Simulation summary

crystal & case & method & remark & mean I-Ru ICOHP for added iodine bonded to 2 Ru [eV] & ⟨ICOBI⟩(I–Ru), added I, CN_Ru = 2 \\
\hline
I-adsorbed RuAl(110) (θ = 1.0 I/nm², initially adsorbate-free surface) & 1.00 nm² surface cell & r2SCAN+rVV10 & from a provisional projection; its electronic state is in doubt; r2SCAN+rVV10's magnetism here may be an artefact & -1.87 & 0.35 \\